* RhCl(PF3)2 adsorbed on Rh(211) with an Cl precoverage of 5.6 nm⁻², in-plane cell area 1.78 nm²: rev-vdW-DF2 (remark: a bond is so stretched that an adsorbate may be little more than its pieces; an adsorbed state may be short-lived; it may split as it lands) net Bader charge on the adsorbate -0.14 e, work function change on adsorption 0.11 eV, highest harmonic wavenumber of the adsorbate 838 cm-1
* CHOH adsorbed on Ru(0001) precovered with 11.8 F per nm², 1.02 nm² cell: rev-vdW-DF2 net Bader charge on the adsorbate 0.43 e, work function change on adsorption -0.42 eV, highest harmonic wavenumber of the adsorbate 2958 cm-1
* atomic Si adsorbed on Mo(321) precovered with 5.4 Si per nm², 1.11 nm² cell: rev-vdW-DF2 net Bader charge on the adsorbate -0.23 e, work function change on adsorption 0.08 eV, highest harmonic wavenumber of the adsorbate 268 cm-1
* Ir(C2H4)2 adsorbed on Ir(100): rev-vdW-DF2 (remark: a bond is so stretched that an adsorbate may be little more than its pieces) net Bader charge on the adsorbate -0.03 e, work function change on adsorption (one adsorbate per 1.19 nm²) -1.05 eV, highest harmonic wavenumber of the adsorbate 3103 cm-1